{"compound": "Si2H6* → 2 SiH3* on acac-precovered Ru(0001) (2.5 acac/nm²)", "system": "1.59 nm² cell, acac: acetylacetonate", "method": "harmonic transition-state theory on r²SCAN+rVV10//rev-vdW-DF2", "remark": "the same calculation in rev-vdW-DF2 missed its lab check on clean surfaces' barriers", "log10 of the reverse rate coefficient in s⁻¹ per surface site at 300 °C, for unit coverages of the reacting species": 5.2}